DFT results

crystal & case & method & remark & net Al growth per cycle (200 °C) [atoms/nm²] & net Ti growth per cycle (200 °C) [atoms/nm²] \\
\hline
thermal ALD of Al3Ti on Al-terminated Al3Ti(110) from Ti(N(CH3)2)3Cp, then AlI3, then H2 & doses: 10 Pa for 2 s then 100 Pa for 10 s then 100 Pa for 10 s, with 5 s purges & a mean-field microkinetic model on r²SCAN+rVV10//rev-vdW-DF2 (worse than guessing on published processes) & this model missed its lab check; the model has no sink for the precursor's carbon, so any that stays limits growth; saturation is unsure, as dense layers rebuild the surface; no growth of Al3Ti, with solid TiC favoured; that may be false, as this functional puts deposition too far uphill; not yet steady & 0.00 & 0.00 \\